Calculated properties

Task: estimate the LAK on r2SCAN geometries result for the 36 Zn atoms in amorphous oxide of Ga and Zn in the atomic ratio 1:1 (melt-quench model no. 5, without defects) (remark: such values missed their lab check; a learned potential made the glass).
Answer: average absolute nuclear quadrupole coupling constant C_Q of ⁶⁷Zn across all sites 23.9 MHz, mean absolute ⁶⁷Zn quadrupolar coupling constant C_Q over the 3 sites coordinated by 3 O atoms 48.2 MHz, mean absolute ⁶⁷Zn quadrupolar coupling constant C_Q over the 26 sites coordinated by 4 O atoms 21.4 MHz and mean absolute ⁶⁷Zn quadrupolar coupling constant C_Q over the 6 sites coordinated by 5 O atoms 21.8 MHz